## C49-TiSi2(021), Si-terminated, with one top-plane Si replaced by Ni, axes a < c < b, Ni relaxes off the site
rev-vdW-DF2 results
remark: this method missed its lab check on pure metals; the real surface would probably be partly covered by its own adatoms
substitution energy E_sub (Ni from FM bulk Ni, Si to bulk Si): 0.60 eV

## Ga substituted for one N atom 4.8 Å below the N-terminated ε-TaN(10-11) surface
BEEF-vdW on rescaled rev-vdW-DF2 geometries results
remark: the same calculation in rev-vdW-DF2 missed its lab check on pure metals
E_sub(Ga_N) with μ_Ga = E(GaH3, g) − 3/2 E(H2) and μ_N = E(NH3, g) − 3/2 E(H2): 5.62 eV

## Zr_Ti defect 0.8 Å beneath the Si/Ti-terminated (210) surface of TiSi, axes b < c < a
r2SCAN+rVV10 on rescaled rev-vdW-DF2 geometries results
remark: the same calculation in rev-vdW-DF2 missed its lab check on pure metals
E_f(Zr_Ti) with respect to solid Zr and Ti: -0.20 eV
ΔE_seg (this site minus the equivalent site at 5.1 Å depth): -0.17 eV

## indium replacing one molybdenum atom 2.3 Å below the tetragonal MoSi2(110) surface terminated by molybdenum and silicon
rev-vdW-DF2 results
remark: this method missed its lab check on pure metals
ΔE for host + InH3(g) → host with In in place of one Mo + 3/2 H2(g) + Mo(s): 2.12 eV
ΔE_seg (this site minus the equivalent site at 4.6 Å depth): -0.72 eV

## one nickel atom incorporated on the aluminum sublattice in the outermost plane of the aluminum-terminated (100) face of NiAl
rev-vdW-DF2 results
remark: this method missed its lab check on pure metals; the clean slab may be magnetic
substitution energy E_sub (Ni from FM bulk Ni, Al to bulk Al): 0.20 eV

## one Zr_N substitutional defect at 2.1 Å depth under the TiN(100) surface, Zr relaxes off the site
r2SCAN+rVV10 on rescaled rev-vdW-DF2 geometries results
remark: the same calculation in rev-vdW-DF2 missed its lab check on pure metals; metastable, as a structure with a displaced host atom lies over 1 eV lower
substitution energy of Zr for N, Zr from solid Zr, N returned to gaseous NH3 minus 3/2 H2: 12.07 eV
ΔE_seg (this site minus the equivalent site at 4.3 Å depth): 0.37 eV

## one rhodium atom incorporated on the silicon sublattice in the outermost plane of the silicon-terminated (10-12) face of TaSi2, Rh relaxes off the site
r2SCAN+rVV10 on rescaled rev-vdW-DF2 geometries results
remark: the same calculation in rev-vdW-DF2 missed its lab check on pure metals
E_f(Rh_Si) with respect to solid Rh and Si: 1.21 eV
ΔE_seg (this site minus the equivalent site at 4.2 Å depth): -0.05 eV